At the DD-RSH-CAM level, a Cd_Al center in YAG (YAG) (space group Ia-3d) (site 16a, first coordination shell 6 × O, average site–O distance 1.92 Å) shows a closest cadmium–oxygen distance, charge state +1 of 2.11 Å, a Cd dopant offset from the lattice site at q = +1 of 0.00 Å, a closest cadmium–oxygen distance, charge state 0 of 2.12 Å, a Cd dopant offset from the lattice site at q = 0 of 0.00 Å, a closest cadmium–oxygen distance, charge state -1 of 2.21 Å and a Cd dopant offset from the lattice site at q = -1 of 0.00 Å.

According to r2SCAN, a Cd_Zr center in zirconium dioxide (space group P42/nmc) has a closest cadmium–oxygen distance, charge state 0 of 2.20 Å and a Cd dopant offset from the lattice site at q = 0 of 0.11 Å.